At the r²SCAN level, decohesion between adjacent (211) planes in cubic scandium mononitride (Fm-3m, no. 225) (cut between atomic planes 0.92 Å apart, with Sc and N outermost on both sides) shows a traction (at a rigid opening of 1.05 Å) of 48.9 GPa, a traction (at a rigid opening of 1.4 Å) of 39.1 GPa, a traction (at a rigid opening of 1.9 Å) of 23.8 GPa, a traction (at a rigid opening of 2.6 Å) of 8.95 GPa and a traction (at a rigid opening of 3.6 Å) of 2.37 GPa.
According to r²SCAN, cleavage through a sheet of S on Mo sites in the (100) plane of Mo (Im-3m) (2.52 S per nm² or 1 per 4 primitive cells of the plane, neutral cell, cut between atomic planes 1.58 Å apart) (remark: r2SCAN probably overstates the clean faces' magnetism) has a traction (at a rigid opening of 0.25 Å) of 28.6 GPa, a traction (at a rigid opening of 0.45 Å) of 36.3 GPa, a traction (at a rigid opening of 0.57 Å) of 37.3 GPa, a traction (at a rigid opening of 0.65 Å) of 37.0 GPa, a traction (at a rigid opening of 0.9 Å) of 33.4 GPa and a traction (at a rigid opening of 1.4 Å) of 23.0 GPa.
At the r²SCAN level, cleavage through a sheet of interstitial He in the (111) plane of Ir (Fm-3m) (3.91 He per nm² or 1 per 4 primitive cells of the plane, neutral cell, cut between atomic planes 2.22 Å apart) shows a traction (at a rigid opening of 0.25 Å) of 19.7 GPa, a traction (at a rigid opening of 0.45 Å) of 22.3 GPa, a traction (at a rigid opening of 0.65 Å) of 20.4 GPa, a traction (at a rigid opening of 0.9 Å) of 16.2 GPa, a traction (at a rigid opening of 1.4 Å) of 8.90 GPa and a traction (at a rigid opening of 2.2 Å) of 3.05 GPa.